Compound & Space group & Method & Remark & Result \\
\hline
Sb$_2$SrZn & Pnma & HSE06 with spin–orbit coupling & - & undoped carriers of each sign (300 K) 3.5e+19 per cm³; undoped carriers of each sign (600 K) 5.6e+19 per cm³; undoped carriers of each sign (900 K) 9e+19 per cm³ \\
In$_2$SeSn & I$\bar{4}$2d & r²SCAN with spin–orbit coupling & The undoped crystal's own electrons and holes change the coefficient by 10 μV/K or more up to 10¹⁹ per cm³ at 300 K, up to 10²⁰ at 600 K and up to 10²⁰ at 900 K, and the second set's often at heavier doping and lower temperature too. Those values, of which some even have their sign reversed, hang on the gap, and on giving electrons and holes the same relaxation time. r2SCAN can close a real gap & undoped carriers of each sign (300 K) 9.6e+17 per cm³; undoped carriers of each sign (600 K) 3.7e+18 per cm³; undoped carriers of each sign (900 K) 9.2e+18 per cm³ \\
SrYAgTe2S & Cmcm & r²SCAN with spin–orbit coupling & The undoped crystal's own electrons and holes change the coefficient by 10 μV/K or more up to 10¹⁸ per cm³ at 900 K, and the second set's often at heavier doping and lower temperature too. Those values hang on the gap, and on giving electrons and holes the same relaxation time. r2SCAN usually makes a gap too narrow. HSE06 gives these bands a gap of 1.39 eV & undoped carriers of each sign (600 K) 1.2e+15 per cm³; undoped carriers of each sign (900 K) 8.1e+16 per cm³ \\
AsIn$_4$P$_3$ & P$\bar{4}$3m & r²SCAN with spin–orbit coupling & The undoped crystal's own electrons and holes change the coefficient by 10 μV/K or more up to 10¹⁸ per cm³ at 900 K, and the second set's often at heavier doping and lower temperature too. Those values hang on the gap, and on giving electrons and holes the same relaxation time. r2SCAN usually makes a gap too narrow. HSE06 gives these bands a gap of 1.10 eV & undoped carriers of each sign (600 K) 4.6e+15 per cm³; undoped carriers of each sign (900 K) 1.2e+17 per cm³ \\
stannite-type CdCu$_2$Se$_4$Sn & - & r²SCAN with spin–orbit coupling & The undoped crystal's own electrons and holes change the coefficient by 10 μV/K or more up to 10¹⁹ per cm³ at 300 K, up to 10²⁰ at 600 K and up to 10²⁰ at 900 K, and the second set's often at heavier doping and lower temperature too. Those values, of which some even have their sign reversed, hang on the gap, and on giving electrons and holes the same relaxation time. r2SCAN can close a real gap & undoped carriers of each sign (300 K) 1.5e+18 per cm³; undoped carriers of each sign (600 K) 6.7e+18 per cm³; undoped carriers of each sign (900 K) 1.8e+19 per cm³ \\
α-SnO & P4/nmm & HSE06 with spin–orbit coupling & - & undoped carriers of each sign (300 K) 1.4e+17 per cm³; undoped carriers of each sign (600 K) 4.3e+18 per cm³; undoped carriers of each sign (900 K) 1.7e+19 per cm³ \\
arsenopyrite-type RuSbTe & P21/c & HSE06 with spin–orbit coupling & - & undoped carriers of each sign (600 K) 8.1e+15 per cm³; undoped carriers of each sign (900 K) 5.1e+17 per cm³ \\
CaFS$_2$Sn & P4/nmm & r²SCAN with spin–orbit coupling & The undoped crystal's own electrons and holes change the coefficient by 10 μV/K or more up to 10²⁰ per cm³ at 300 K, up to 10²¹ at 600 K and up to 10²¹ at 900 K, and the second set's often at heavier doping and lower temperature too. Those values, of which some even have their sign reversed, hang on the overlap, and on giving electrons and holes the same relaxation time. r2SCAN can close a real gap & undoped carriers of each sign (300 K) 4.8e+21 per cm³; undoped carriers of each sign (600 K) 4.8e+21 per cm³; undoped carriers of each sign (900 K) 4.8e+21 per cm³ \\
B$_2$Ir$_3$Lu & P6/mmm & r²SCAN with spin–orbit coupling & The undoped crystal's own electrons and holes change the coefficient by 10 μV/K or more up to 10²¹ per cm³ at 300 K, up to 10²¹ at 600 K and up to 10²¹ at 900 K, and the second set's often at heavier doping and lower temperature too. Those values, of which some even have their sign reversed, hang on the overlap, and on giving electrons and holes the same relaxation time. r2SCAN can close a real gap & undoped carriers of each sign (300 K) 2.4e+21 per cm³; undoped carriers of each sign (600 K) 2.5e+21 per cm³; undoped carriers of each sign (900 K) 2.7e+21 per cm³ \\
AgCuS & Pnma & HSE06 with spin–orbit coupling & - & undoped carriers of each sign (600 K) 4.9e+14 per cm³; undoped carriers of each sign (900 K) 5.8e+16 per cm³ \\
InMo$_3$Se$_3$ & P6$_3$/m & r²SCAN with spin–orbit coupling & The undoped crystal's own electrons and holes change the coefficient by 10 μV/K or more up to 10²⁰ per cm³ at 300 K, up to 10²⁰ at 600 K and up to 10²⁰ at 900 K, and the second set's often at heavier doping and lower temperature too. Those values, of which some even have their sign reversed, hang on the overlap, and on giving electrons and holes the same relaxation time. r2SCAN can close a real gap. HSE06 gives these bands no gap & undoped carriers of each sign (300 K) 4.9e+19 per cm³; undoped carriers of each sign (600 K) 7.5e+19 per cm³; undoped carriers of each sign (900 K) 1.2e+20 per cm³ \\
Ba2VN3 & Cmce & r²SCAN with spin–orbit coupling & - & undoped carriers of each sign (900 K) 3.9e+15 per cm³ \\